Relaxed structures from a DFT study of the reaction Si-O + NH3 → Si-NH2 + H-O of one molecule with one Si-O bond in amorphous La2Si2O7

They can include metastable forms, forms that only their symmetry keeps from distorting, and reference structures, such as a clean host or a free molecule. Many lattices were held, and may come from another functional. Learned potentials proposed many of the starting structures, and made any amorphous part.

A cell of the film with the gas or its products, at a minimum along the reaction's path (3 H, 20 La, 1 N, 70 O and 20 Si atoms), relaxed in r2SCAN+rVV10:
114
Lattice="11.8146 0.2902 0.0813 0.3112 12.132 0.1225 0.0809 0.1179 11.0929" pbc="T T T"
Si 0.417 2.552 0.1
O 6.962 2.59 0.197
O 6.525 8.325 0.349
O 3.897 8.632 0.252
La 8.448 6.922 0.558
Si 5.128 7.528 0.572
O 9.975 8.831 0.747
O 10.823 11.304 0.679
O 11.071 1.957 0.867
Si 3.49 10.057 1.019
La 3.34 3.158 1.052
O 0.951 3.609 1.202
O 4.84 10.878 1.301
O 7.8 11.769 1.42
La 0.544 5.893 1.456
O 7.294 4.942 1.621
Si 6.911 3.355 1.675
La 0.817 11.941 1.888
O 5.426 2.891 2.151
O 3.096 5.264 2.21
O 4.981 7.25 2.181
O 2.735 9.715 2.443
La 5.639 0.413 2.621
O 2.881 1.226 2.583
La 9.53 10.439 2.635
O 8.018 2.678 2.664
O 1.238 7.5 2.762
O 8.269 7.789 2.803
H 11.451 2.832 2.918
Si 4.119 6.153 3.062
O 11.937 10.174 3.078
O 9.974 0.307 3.181
O 10.623 5.858 3.203
Si 1.431 8.982 3.263
O 6.74 9.976 3.442
N 11.51 2.739 3.939
O 5.268 5.239 3.85
La 7.799 5.599 3.896
Si 7.495 8.655 3.942
Si 2.691 0.486 4.024
H 0.298 1.642 4.068
H 0.197 3.288 4.162
O 3.542 7.073 4.242
O 1.548 11.911 4.192
O 4.279 11.63 4.334
La 4.569 9.248 4.401
O 6.677 0.664 4.633
La 9.116 1.75 4.564
Si 10.839 5.868 4.808
O 6.582 7.66 4.783
O 1.96 9.065 4.807
O 8.809 9.278 4.825
O 4.472 3.197 5.191
O 2.6 1.484 5.336
O 0.478 5.091 5.303
Si 5.197 4.634 5.383
O 9.551 5.043 5.414
O 10.764 7.456 5.38
O 6.766 4.424 5.748
Si 9.671 8.498 5.968
Si 6.338 0.597 6.205
Si 3.746 2.208 6.224
La 2.26 6.867 6.155
La 0.86 10.569 6.271
O 4.34 5.472 6.453
O 10.768 12.363 6.604
O 4.887 1.145 6.737
O 4.572 9.303 6.729
O 7.681 1.27 6.827
O 10.283 2.755 6.944
O 8.651 7.608 6.856
O 10.37 9.583 6.917
O 6.61 11.147 6.889
La 0.614 3.595 7.215
O 1.154 8.431 7.427
O 3.017 2.801 7.526
Si 10.805 1.365 7.631
La 8.34 4.046 7.587
Si 5.615 10.034 7.687
O 0.563 1.284 7.834
La 8.976 11.371 7.923
O 2.249 11.041 7.987
O 1.208 5.632 8.117
Si 7.759 7.645 8.236
O 10.388 5.267 8.346
O 7.052 6.212 8.33
O 6.829 9.02 8.251
O 3.282 6.966 8.65
La 11.172 7.637 8.695
O 6.367 3.26 8.794
La 4.967 5.199 8.808
O 9.95 0.896 8.917
La 2.799 0.686 8.998
O 4.971 10.72 9.01
La 2.405 9.202 9.273
Si 2.157 6.026 9.403
O 8.84 7.844 9.421
O 7.008 0.741 9.639
O 11.611 9.742 9.749
Si 6.208 2.128 9.943
O 11.792 3.739 9.919
Si 10.393 4.643 9.86
O 9.135 3.667 9.959
O 2.843 4.754 10.1
O 9.091 10.688 10.108
O 1.238 7.008 10.322
O 4.655 1.91 10.365
O 5.187 6.314 10.819
Si 10.484 10.153 10.815
La 6.731 10.709 10.798
O 1.751 1.703 10.856
O 10.523 5.862 10.929
La 9.08 1.278 11.127
O 2.503 10.922 11.159

A cell of the film after the reaction (3 H, 20 La, 1 N, 70 O and 20 Si atoms), relaxed in r2SCAN+rVV10:
114
Lattice="11.8146 0.2902 0.0813 0.3112 12.132 0.1225 0.0809 0.1179 11.0929" pbc="T T T"
Si 0.316 2.596 0.185
O 6.889 2.566 0.275
La 8.296 6.857 0.434
O 3.927 8.662 0.4
Si 5.236 7.671 0.727
O 6.585 8.571 0.658
O 10.121 8.649 0.703
O 10.827 11.189 0.654
O 10.976 2.026 1
O 0.821 3.821 1.102
Si 3.443 10.108 1.092
La 3.243 3.106 1.191
La 11.95 6.42 1.408
O 4.769 10.957 1.371
O 7.815 11.778 1.502
O 7.089 4.909 1.672
Si 6.812 3.318 1.766
H 9.665 4.708 1.863
La 0.708 11.977 2.063
O 9.699 5.634 2.166
O 5.364 2.763 2.264
O 4.981 7.191 2.27
O 3.233 5.078 2.404
O 1.322 7.527 2.541
O 2.663 9.804 2.503
La 9.508 10.345 2.573
La 5.619 0.353 2.722
O 2.653 1.201 2.687
O 7.983 2.684 2.723
O 8.232 7.893 2.757
O 11.867 10.102 3.149
O 9.974 0.294 3.197
H 11.922 4.289 3.224
Si 4.219 6.039 3.188
Si 1.393 8.931 3.254
O 6.635 10.01 3.492
N 0.328 4.835 3.676
H 1.337 4.994 3.671
La 7.909 5.641 3.889
Si 7.431 8.689 3.925
O 5.405 5.182 3.987
Si 2.604 0.455 4.135
O 3.567 6.933 4.349
La 4.497 9.194 4.357
O 4.216 11.61 4.384
O 1.487 11.839 4.361
La 8.997 1.66 4.574
O 10.433 7.273 4.641
O 6.713 0.568 4.732
O 6.552 7.664 4.763
O 1.926 8.903 4.794
O 8.738 9.308 4.84
Si 11.08 5.751 4.962
O 9.828 4.733 5.088
O 2.613 1.476 5.427
O 4.526 3.154 5.362
Si 5.384 4.523 5.498
O 6.962 4.199 5.73
Si 9.703 8.296 5.694
O 0.261 5.736 6.131
Si 6.362 0.401 6.305
Si 3.791 2.116 6.346
La 0.949 10.409 6.33
La 2.573 6.819 6.419
O 4.663 5.417 6.627
O 8.782 7.311 6.622
O 4.478 9.128 6.683
O 10.571 9.206 6.684
O 10.827 12.077 6.719
O 4.925 1.015 6.807
O 10.291 2.507 6.801
O 7.732 1.009 6.938
O 6.6 10.937 6.93
La 0.616 3.498 7.276
O 1.33 8.334 7.539
Si 10.787 1.188 7.644
O 3.026 2.676 7.646
La 8.304 3.665 7.642
Si 5.624 9.734 7.635
O 0.514 1.203 7.937
O 6.815 8.624 7.944
La 9.109 11.017 7.944
Si 7.91 7.407 8.029
O 2.304 10.99 8.088
O 10.383 4.984 8.192
O 1.442 5.376 8.342
O 7.337 5.929 8.298
La 11.281 7.42 8.533
O 3.416 6.914 8.82
O 9.862 0.793 8.911
O 6.261 3.162 8.866
La 5.175 5.266 8.99
O 5.043 10.301 9.034
La 2.662 0.667 9.143
O 8.941 7.84 9.192
La 2.473 9.154 9.375
O 11.447 9.706 9.541
Si 2.312 5.945 9.594
O 7.006 0.735 9.721
Si 10.346 4.553 9.762
O 11.711 3.618 9.909
O 9.076 3.614 10.008
Si 6.131 2.062 10.052
O 8.998 10.559 10.202
O 3.135 4.798 10.362
O 1.308 6.966 10.37
O 4.607 1.731 10.491
O 10.478 5.915 10.613
O 5.636 6.59 10.825
Si 10.471 10.031 10.778
La 6.633 10.812 10.828
O 1.649 1.717 11.018
La 9.052 1.227 11.149
O 2.482 10.918 11.17

A cell of the film with the gas or its products, at a minimum along the reaction's path (3 H, 20 La, 1 N, 70 O and 20 Si atoms), relaxed in r2SCAN+rVV10:
114
Lattice="11.8269 -0.1896 -0.4347 -0.1991 11.0832 0.3887 -0.4164 0.3654 11.9932" pbc="T T T"
N 2.228 0.028 -0.006
O 5.056 0 0.214
La 5.639 4.326 0.178
O 3.177 4.47 0.216
O 10.308 5.822 0.484
H 1.696 10.167 0.594
O 0.503 4.039 0.91
O 4.822 6.644 0.953
La 7.266 9.961 1.194
Si 2.139 4.106 1.372
O 9.428 8.696 1.464
La 0.127 1.401 1.559
O 6.228 2.622 1.848
O 8.202 0.758 1.876
O 2.267 2.549 1.853
O 6.957 7.767 2.167
O 0.986 8.788 2.169
La 4.072 0.921 2.276
Si 5.672 6.824 2.344
La 8.809 6.127 2.375
Si 7.592 2.068 2.588
O 6.193 5.321 2.641
O 8.784 3.29 2.658
O 2.137 4.978 2.747
Si 10.031 8.998 2.934
O 11.189 10.183 2.871
O 1.701 0.393 3.025
O 11.317 2.278 3.105
O 5.557 10.052 3.062
O 10.762 4.908 3.34
O 4.601 7.471 3.367
O 10.605 7.552 3.417
Si 1.15 9.862 3.409
Si 10.213 3.386 3.547
O 3.034 9.617 3.593
La 0.977 6.775 3.7
Si 4.534 9.027 3.817
O 8.942 9.578 3.971
O 7.175 1.75 4.142
O 4.111 2.239 4.07
La 1.989 2.992 4.473
La 5.726 3.868 4.639
O 8.486 6.242 4.798
O 0.884 9.147 4.873
O 9.853 3.298 5.125
La 7.04 10.402 5.111
O 4.912 9.182 5.387
O 3.574 4.494 5.53
La 10.846 10.333 5.6
O 1.031 5.113 5.738
O 2.706 7.048 5.658
O 6.101 6.025 6.011
La 10.487 5.402 6.071
Si 7.593 6.69 6.087
Si 2.543 5.545 6.226
La 2.75 9.352 6.304
O 7.405 8.284 6.426
O 11.405 1.261 6.529
O 8.818 10.936 6.451
O 7.074 3.367 6.608
O 2.066 2.325 6.767
La 9.106 1.968 6.924
O 10.407 8.804 7.301
Si 1.097 1.204 7.445
O 8.471 6.06 7.358
O 1.118 10.717 7.395
O 3.791 11.045 7.656
O 2.888 5.465 7.839
La 4.977 6.892 7.907
O 6.496 11.154 7.901
Si 5.258 0.58 7.981
O 5.2 2.259 7.994
O 10.398 3.792 7.993
Si 6.424 3.375 8.06
O -0.151 6.746 8.358
O 3.052 8.3 8.416
La 8.29 9.501 8.386
Si 11.029 7.921 8.503
O 5.884 4.724 8.736
La 2.983 3.238 8.823
O 9.588 0.428 8.882
O 1.597 1.281 9.011
O 7.657 2.792 9.055
Si 11.323 3.688 9.306
O 6.79 7.704 9.274
O 4.818 0.324 9.588
O 1.031 4.324 9.63
O 9.779 7.674 9.565
La 8.301 5.637 9.656
La 2.376 10.144 9.657
La 1.783 6.642 9.9
O 0.326 8.866 9.864
O 11.344 2.194 9.979
Si 10.238 1.002 10.211
O 10.511 4.692 10.382
O 4.279 6.533 10.424
Si 7.734 2.509 10.707
O 4.411 2.691 10.806
Si 5.074 1.23 10.944
Si 6.875 8.079 10.873
O 6.71 1.295 11.032
O 7.948 9.273 11.032
O 9.161 1.883 11.121
H 1.355 0.796 11.165
O 7.4 3.924 11.345
O 2.787 8.514 11.356
O 5.452 8.771 11.366
Si 4.169 7.747 11.512
O 7.134 6.658 11.608
O 10.696 11.042 11.638
Si 11.109 5.443 11.741
La 10.638 8.618 11.705
O 0.309 6.805 11.802
H 2.833 0.337 11.871

A cell of the film with the gas or its products, at a minimum along the reaction's path (3 H, 20 La, 1 N, 70 O and 20 Si atoms), relaxed in r2SCAN+rVV10:
114
Lattice="11.8269 -0.1896 -0.4347 -0.1991 11.0832 0.3887 -0.4164 0.3654 11.9932" pbc="T T T"
La 5.768 4.361 -0.038
O 10.322 5.71 0.412
O 3.447 3.78 0.658
O 0.575 3.956 0.805
O 4.722 6.536 0.906
H 1.744 7.711 0.984
La 11.316 1.152 1.285
La 7.692 9.982 1.319
H 1.837 10.946 1.303
Si 2.075 3.785 1.531
O 1.013 7.909 1.605
O 6.502 2.748 1.672
O 9.797 8.307 1.703
H 0.885 9.695 1.694
O 8.69 1.064 1.801
La 4.355 1.548 1.834
O 6.905 7.815 1.838
N 1.102 10.671 1.957
O 1.94 2.226 2.051
La 8.684 6.132 2.214
Si 5.585 6.984 2.234
Si 7.838 2.258 2.497
O 8.898 3.571 2.626
O 2.067 4.797 2.801
O 6.103 5.55 2.771
O 5.822 10.427 2.773
O 4.544 7.978 3.015
O 10.847 10.356 3.103
O 11.354 2.525 3.156
Si 10.005 8.954 3.2
O 3.336 10.44 3.165
O 10.755 5.203 3.357
Si 4.665 9.534 3.489
Si 10.288 3.65 3.583
O 8.503 9.442 3.6
Si 1.714 10.447 3.572
La 1.042 6.771 3.707
O 4.254 2.453 3.837
O 7.339 1.932 4.01
O 10.735 7.938 4.232
O 1.623 0.478 4.303
O 1.479 9.034 4.299
La 2.039 2.884 4.563
O 8.334 6.358 4.638
La 5.788 4.002 4.66
La 7.07 10.659 5.045
O 9.894 3.536 5.14
O 4.866 9.586 5.082
O 3.639 4.467 5.606
La 11.083 10.426 5.582
O 1.084 5.171 5.738
O 2.878 7.059 5.749
La 10.433 5.735 5.93
Si 7.504 6.854 5.949
O 6.039 6.137 5.992
Si 2.598 5.543 6.234
O 8.988 11.068 6.214
O 7.28 8.45 6.25
La 2.857 9.385 6.326
O 11.538 1.292 6.641
O 7.215 3.458 6.652
La 9.242 2.036 6.884
O 2.182 2.285 6.888
O 6.758 0.205 7.171
O 8.439 6.334 7.227
O 10.383 8.98 7.292
O 1.207 10.655 7.546
Si 1.217 1.157 7.564
O 3.849 11.059 7.599
Si 5.349 0.658 7.783
O 5.182 2.329 7.791
O 10.243 4.087 7.934
O 2.902 5.47 7.863
La 4.976 6.844 7.949
Si 6.461 3.347 8.051
O -0.128 6.956 8.171
La 8.242 9.48 8.202
Si 11.045 8.074 8.439
O 3.186 8.374 8.467
O 9.405 0.298 8.797
O 6.01 4.725 8.76
La 2.983 3.272 8.853
O 1.733 1.244 9.127
O 7.538 2.561 9.073
Si 11.214 3.7 9.169
O 6.819 7.729 9.267
O 5.155 0.335 9.404
O 9.777 7.699 9.447
O 11.126 2.115 9.521
La 8.38 5.633 9.491
O 0.932 4.324 9.55
La 1.693 6.705 9.672
O 0.344 8.938 9.843
La 2.559 10.201 9.827
Si 10.177 0.898 10.054
O 10.408 4.491 10.398
O 4.135 6.373 10.419
O 4.642 2.753 10.591
Si 7.698 2.409 10.732
Si 5.06 1.199 10.794
Si 6.811 8.038 10.887
O 9.139 1.74 11.068
O 5.311 8.662 11.221
O 7.921 9.158 11.227
O 6.644 1.258 11.302
O 7.512 3.89 11.268
O 2.652 8.374 11.385
O 0.232 6.638 11.478
O 7.056 6.566 11.546
Si 4.058 7.634 11.467
O 10.656 10.969 11.483
La 10.607 8.502 11.588
O 4.049 0.427 11.746
Si 11.11 5.319 11.653

A cell of the film with the gas or its products, at a minimum along the reaction's path (3 H, 20 La, 1 N, 70 O and 20 Si atoms), relaxed in r2SCAN+rVV10:
114
Lattice="11.8146 0.2902 0.0813 0.3112 12.132 0.1225 0.0809 0.1179 11.0929" pbc="T T T"
O 6.983 2.541 0.143
O 3.868 8.614 0.144
O 6.492 8.307 0.22
La 8.41 6.899 0.44
Si 5.098 7.509 0.459
O 10.815 11.281 0.579
O 9.932 8.825 0.666
O 11.066 1.94 0.751
La 3.325 3.166 0.939
Si 3.468 10.032 0.927
O 0.931 3.608 1.091
O 4.822 10.842 1.218
O 7.777 11.772 1.323
La 0.506 5.885 1.379
O 7.239 4.954 1.472
Si 6.887 3.367 1.587
La 0.798 11.927 1.786
O 5.401 2.888 2.043
O 3.063 5.273 2.105
O 4.963 7.24 2.071
O 2.707 9.666 2.34
La 5.605 0.414 2.508
O 2.876 1.225 2.482
La 9.495 10.45 2.545
O 7.974 2.809 2.672
O 1.171 7.47 2.743
O 8.236 7.701 2.687
H 11.495 2.854 2.831
O 9.951 0.325 3.046
Si 4.097 6.151 2.956
O 11.915 10.168 2.986
O 10.598 5.815 3.132
Si 1.401 8.969 3.183
O 6.757 9.927 3.32
O 5.235 5.225 3.745
N 11.526 2.727 3.849
La 7.781 5.525 3.781
Si 7.49 8.592 3.823
Si 2.681 0.474 3.917
H 0.304 1.621 3.968
H 0.206 3.265 4.113
O 3.527 7.078 4.134
O 1.538 11.902 4.083
O 4.269 11.615 4.22
La 4.574 9.232 4.3
O 6.682 0.643 4.512
La 9.126 1.758 4.469
Si 10.816 5.819 4.735
O 6.567 7.625 4.683
O 1.947 9.073 4.721
O 8.824 9.206 4.686
O 4.441 3.191 5.088
O 2.592 1.457 5.241
O 0.456 5.029 5.22
Si 5.152 4.636 5.284
O 9.52 5.002 5.334
O 10.775 7.402 5.332
O 6.712 4.439 5.686
Si 9.671 8.468 5.863
La 2.191 6.853 6.016
Si 6.346 0.592 6.084
Si 3.74 2.186 6.122
La 0.868 10.577 6.186
O 4.269 5.468 6.337
O 10.75 12.35 6.474
O 4.896 1.134 6.617
O 4.581 9.315 6.622
O 7.681 1.276 6.712
O 10.283 2.744 6.843
O 8.639 7.601 6.758
O 10.358 9.574 6.794
O 6.622 11.145 6.778
La 0.628 3.562 7.146
O 1.133 8.422 7.327
O 3.019 2.762 7.437
Si 10.799 1.343 7.507
La 8.322 4.022 7.492
Si 5.62 10.043 7.583
O 0.561 1.236 7.705
La 8.968 11.348 7.814
O 2.26 11.014 7.908
O 1.186 5.622 8.014
Si 7.757 7.651 8.141
O 6.83 9.029 8.153
O 10.36 5.253 8.253
O 7.052 6.219 8.261
O 3.257 6.958 8.555
La 11.155 7.611 8.584
O 6.346 3.263 8.748
La 4.956 5.212 8.68
O 9.953 0.864 8.795
La 2.819 0.654 8.915
O 4.985 10.741 8.904
La 2.37 9.172 9.187
Si 2.141 6.004 9.301
O 8.845 7.864 9.316
O 7.018 0.735 9.534
O 11.588 9.703 9.665
O 11.779 3.723 9.808
Si 10.372 4.619 9.761
Si 6.212 2.11 9.878
O 9.126 3.626 9.851
O 2.836 4.719 9.968
O 9.08 10.691 10.012
O 1.218 6.969 10.235
O 4.668 1.853 10.315
O 1.751 1.704 10.748
O 5.139 6.292 10.713
Si 10.461 10.129 10.725
La 6.718 10.701 10.706
O 10.493 5.827 10.842
La 9.089 1.24 10.992
Si 0.491 2.66 11.084
O 2.488 10.911 11.069

A cell of the film with the gas or its products, at a minimum along the reaction's path (3 H, 20 La, 1 N, 70 O and 20 Si atoms), relaxed in r2SCAN+rVV10:
114
Lattice="11.8146 0.2902 0.0813 0.3112 12.132 0.1225 0.0809 0.1179 11.0929" pbc="T T T"
O 4.088 8.507 0.17
O 6.706 8.19 0.296
Si 5.309 7.395 0.519
La 8.695 6.872 0.635
O 10.969 11.372 0.595
O 11.152 2.068 0.702
O 10.093 8.909 0.772
La 3.507 3.216 0.884
Si 3.628 9.943 0.895
O 1.133 3.683 1.013
O 4.961 10.802 1.179
La 0.68 5.931 1.378
O 7.932 11.848 1.351
Si 7.102 3.34 1.453
O 7.453 4.907 1.654
La 0.887 12.084 1.821
H 9.403 3.028 1.997
O 3.062 5.399 2.04
O 5.725 2.766 2.071
O 5.167 7.104 2.14
H 8.649 1.569 2.215
N 8.503 2.585 2.204
O 2.882 9.556 2.309
La 5.684 0.319 2.511
O 3.072 1.296 2.462
La 9.643 10.565 2.588
O 8.296 7.679 2.825
O 0.279 9.957 2.818
O 10.68 5.873 2.979
Si 4.107 6.168 2.977
O 1.212 7.471 3.004
O 10.131 0.422 3.065
Si 1.535 9.026 3.169
O 6.85 9.982 3.308
O 4.99 5.027 3.805
Si 2.809 0.594 3.912
Si 7.589 8.682 3.877
La 7.442 5.612 4.039
O 1.643 12.086 4.106
O 3.653 7.135 4.179
O 4.328 11.641 4.238
O 6.904 0.486 4.492
La 4.656 9.271 4.477
Si 10.783 5.871 4.592
La 9.251 1.677 4.746
O 2.087 9.229 4.699
O 8.924 9.281 4.739
O 6.62 7.805 4.8
O 7.643 3.401 5.141
O 0.351 4.957 5.108
O 2.865 1.642 5.187
H 6.737 3.039 5.233
O 10.896 7.463 5.229
O 9.429 5.269 5.25
O 5.015 3.056 5.434
Si 4.712 4.674 5.408
La 1.834 6.882 5.647
Si 9.824 8.51 5.865
O 3.224 4.9 5.958
Si 6.541 0.314 6.056
Si 4.062 2.018 6.225
O 5.919 5.345 6.231
La 1.062 10.681 6.22
O 10.918 12.395 6.442
O 5.071 0.792 6.579
O 7.86 0.967 6.734
O 10.465 2.8 6.733
O 10.596 9.614 6.729
O 6.833 10.871 6.729
O 4.67 9.231 6.818
La 1.118 3.559 6.947
O 8.837 7.701 6.873
O 1.299 8.437 7.295
Si 10.992 1.425 7.449
La 8.472 4.181 7.421
O 0.762 1.262 7.598
O 3.331 2.504 7.561
Si 5.803 9.938 7.683
La 9.231 11.244 7.849
O 2.481 11.017 7.898
O 1.307 5.631 7.96
O 10.478 5.348 8.208
Si 8.018 7.661 8.308
O 6.962 8.932 8.334
O 6.449 3.191 8.535
O 7.396 6.199 8.484
O 3.492 6.875 8.53
La 5.202 5.265 8.644
La 11.364 7.625 8.64
O 10.171 0.886 8.727
La 2.983 0.582 9.045
O 5.211 10.72 8.977
La 2.699 9.094 9.051
Si 2.324 5.945 9.217
O 7.111 0.725 9.546
O 9.102 7.967 9.457
O 0.172 3.448 9.633
O 9.342 3.589 9.708
Si 10.57 4.621 9.662
O 11.719 9.728 9.697
Si 6.313 2.132 9.757
O 3.018 4.636 9.853
O 9.25 10.767 10.082
O 1.448 6.927 10.199
O 4.791 1.909 10.29
La 9.217 1.279 10.811
O 1.869 1.693 10.816
O 10.674 5.774 10.82
O 5.32 6.159 10.793
Si 10.635 10.178 10.787
La 6.918 10.623 10.759
Si 0.632 2.724 11.044
O 7.155 2.873 11.01
O 2.671 10.803 11.007

A cell of the film after the reaction (3 H, 20 La, 1 N, 70 O and 20 Si atoms), relaxed in r2SCAN+rVV10:
114
Lattice="11.8146 0.2902 0.0813 0.3112 12.132 0.1225 0.0809 0.1179 11.0929" pbc="T T T"
O 4.145 8.511 0.167
O 6.761 8.179 0.346
Si 5.355 7.391 0.53
O 10.961 11.386 0.593
O 11.143 2.081 0.716
La 8.757 6.858 0.723
O 10.1 8.924 0.79
La 3.507 3.217 0.894
Si 3.64 9.941 0.877
O 1.133 3.687 1.024
O 4.952 10.831 1.174
La 0.707 5.951 1.336
O 7.941 11.849 1.381
Si 7.094 3.345 1.47
O 7.442 4.908 1.7
La 0.878 12.094 1.827
H 9.393 2.981 2.015
O 3.048 5.439 1.981
O 5.716 2.752 2.071
O 5.185 7.087 2.148
H 8.587 1.544 2.21
N 8.48 2.564 2.223
O 2.886 9.551 2.287
La 5.676 0.314 2.534
O 3.081 1.314 2.5
La 9.646 10.573 2.603
O 0.283 9.959 2.797
O 10.651 5.928 2.906
O 8.286 7.688 2.891
Si 4.087 6.168 2.953
O 1.215 7.474 2.993
O 10.143 0.427 3.086
Si 1.539 9.03 3.151
O 6.816 9.983 3.332
O 4.923 4.974 3.752
Si 2.801 0.583 3.931
Si 7.578 8.706 3.924
La 7.351 5.63 4.089
O 1.635 12.077 4.101
O 3.652 7.118 4.175
O 4.319 11.627 4.253
O 6.912 0.487 4.51
Si 10.739 5.905 4.523
La 4.641 9.263 4.511
O 2.087 9.23 4.683
La 9.239 1.681 4.752
O 8.907 9.333 4.773
O 6.615 7.84 4.867
O 0.292 4.966 5.047
O 2.837 1.588 5.241
O 7.623 3.418 5.19
O 9.389 5.312 5.197
O 10.88 7.495 5.165
H 6.719 3.052 5.287
O 4.977 3.024 5.398
Si 4.608 4.629 5.351
La 1.789 6.872 5.601
O 3.088 4.811 5.818
Si 9.847 8.542 5.854
Si 6.555 0.306 6.075
Si 4.058 1.995 6.241
O 5.761 5.352 6.199
La 1.075 10.687 6.221
O 10.932 12.4 6.448
O 5.085 0.784 6.598
O 10.478 2.8 6.726
O 10.653 9.639 6.694
O 6.851 10.86 6.739
O 7.878 0.951 6.753
La 1.113 3.554 6.883
O 8.902 7.748 6.91
O 4.683 9.225 6.862
O 1.331 8.428 7.284
La 8.509 4.17 7.437
Si 11.001 1.427 7.454
O 0.769 1.268 7.611
O 3.349 2.517 7.574
Si 5.835 9.932 7.704
O 1.31 5.609 7.938
O 2.509 11.023 7.888
La 9.263 11.229 7.852
O 10.497 5.343 8.204
Si 8.042 7.649 8.319
O 7.394 6.19 8.384
O 6.994 8.929 8.359
O 6.49 3.177 8.525
O 3.516 6.828 8.462
La 5.219 5.23 8.649
La 11.383 7.634 8.648
O 10.169 0.898 8.73
La 2.806 9.073 8.986
O 5.237 10.712 8.995
La 2.97 0.586 9.059
Si 2.338 5.934 9.181
O 9.103 7.897 9.5
O 7.101 0.728 9.585
O 0.189 3.442 9.64
O 9.361 3.609 9.729
Si 10.598 4.63 9.664
O 11.672 9.745 9.671
Si 6.318 2.144 9.767
O 3.025 4.643 9.859
O 9.232 10.77 10.091
O 1.488 6.95 10.155
O 4.784 1.954 10.28
La 9.212 1.289 10.817
O 1.863 1.682 10.849
O 10.722 5.793 10.81
O 5.36 6.173 10.776
Si 10.622 10.189 10.793
La 6.927 10.607 10.786
O 7.155 2.903 11.015
O 2.69 10.776 10.965
Si 0.631 2.727 11.058

A cell of the film with the gas or its products, at a minimum along the reaction's path (3 H, 20 La, 1 N, 70 O and 20 Si atoms), relaxed in r2SCAN+rVV10:
114
Lattice="11.6534 -0.298 -0.0912 -0.302 11.5676 0.1782 -0.0929 0.1776 11.7196" pbc="T T T"
La 6.516 5.551 0.107
O 1.061 7.442 0.145
O 1.149 2.296 0.17
Si 3.047 10.837 0.174
O 4.775 3.507 0.474
Si 0.201 3.519 0.588
La 8.28 2.019 0.652
La 9.252 8.67 0.721
O 9.918 11.067 1.092
O 10.635 6.013 1.178
O 5.42 7.988 1.331
La 3.074 7.335 1.534
H 2.012 1.718 1.595
O 6.135 1.449 1.694
Si 5.591 2.959 1.744
O 3.651 10.995 1.663
O 6.929 3.899 1.786
H 2.912 3.028 2.022
H 3.574 1.504 2.076
N 2.731 2.051 2.242
O 0.211 3.847 2.205
O 7.449 6.608 2.191
O 7.624 9.22 2.283
Si 10.069 -0.047 2.477
O 3.789 5.418 2.474
Si 6.56 7.981 2.493
O 8.55 0.45 2.726
O 11.112 1.214 2.694
Si 10.951 6.44 2.734
O 9.265 3.096 2.773
O 10.295 7.932 2.839
Si 10.791 2.773 3.107
Si 3.124 10.596 3.149
O 4.936 3.114 3.235
O 0.887 6.9 3.203
O 2.858 8.996 3.216
O 1.626 11.23 3.339
Si 4.256 4.559 3.747
La 7.931 4.823 3.71
O 10.265 10.418 3.715
O 10.34 5.407 3.798
La 6.515 0.702 4.023
O 6.207 8.096 4.083
La 0.559 9.345 4.133
O 4.073 11.25 4.26
La 1.812 1.579 4.566
O 11.362 2.866 4.63
O 2.951 4.051 4.608
O 5.445 5.25 4.596
La 8.596 8.977 4.581
La 0.937 5.22 5.084
O 7.197 2.499 5.461
O 8.238 6.712 5.491
O 8.103 11.125 5.688
O 10.606 8.432 5.753
O 0.984 10.874 6.039
O 3.444 1.614 6.084
O 8.775 4.32 6.143
La 5.763 7.028 6.235
O 1.27 7.577 6.362
O 5.705 11.107 6.385
O 3.417 6.094 6.474
La 9.611 1.405 6.646
Si 9.082 5.868 6.578
O 10.742 5.985 6.571
Si 7.397 3.499 6.738
O 3.693 8.675 6.675
Si 11.37 7.502 6.794
O 0.556 1.49 6.871
Si 7.125 10.631 6.92
La 3.993 3.663 6.995
O 1.514 3.927 7.044
La 3.5 11.045 6.992
O 6.244 4.553 7.071
Si 2.776 7.435 7.074
O 7.356 9.047 7.174
Si 0.276 11.394 7.421
O 10.373 10.934 7.729
Si 0.706 2.824 7.889
O 7.928 -0.015 8.017
O 8.067 2.726 7.972
O 10.813 2.912 8.071
O 8.641 6.208 8.08
O 11.313 8.04 8.269
O 1.32 11.011 8.597
O 2.586 7.298 8.732
O 4.527 2.021 8.838
O 5.21 7.154 8.775
La 9.037 8.43 9.05
O 4.728 10.855 9.129
O 1.377 2.29 9.235
O 3.674 4.866 9.181
Si 3.896 6.442 9.435
La 9.375 4.235 9.519
Si 7.919 0.145 9.661
Si 5.057 0.746 9.651
La 1.085 9.146 10.088
O 6.584 0.924 10.246
O 9.14 1.052 10.157
O 10.526 6.309 10.311
O 7.614 10.191 10.395
La 5.541 8.903 10.536
La 3.057 3.109 10.638
O 10.541 9.52 10.587
La 11.402 0.42 10.653
O 4.004 0.7 10.935
O 7.702 4.077 10.95
O 7.641 7.619 10.928
O 4.055 6.76 11.022
O 3.341 9.542 11.322
O 10.309 3.081 11.608
O 0.722 5.053 11.607
Si -0.148 6.468 11.65
O 1.365 11.122 11.693
